First-principles data

## Pb₁₂Bi₂Se₁₅ in R-3m
HSE06 with spin-orbit coupling where it matters, at 300 K results
HSE06 electron DOS mass: 0.73 m₀

## InTaSe₂ in P6₃/mmc
r2SCAN results
ΔH_f: -0.74 eV per atom